Simulation summary

- pristine platinum (111) substrate, surface Pt atom (bonded to 9 Pt, and to C of the adsorbate; 0.2 Å above the adsorbate-free surface's top heavy atom; one of 2 alike) beside reacted AlMe3 (split into CH3Al (on Pt) and 2 × CH3 (on Pt)), coverage 0.94 × 10¹⁴ cm⁻²: r²SCAN+rVV10 (remark: other products may be lower) length of the shortest platinum–platinum bond 2.77 angstrom, Pt-Pt bond length (max) 2.93 angstrom, Pt–C(ads) bond length 2.06 angstrom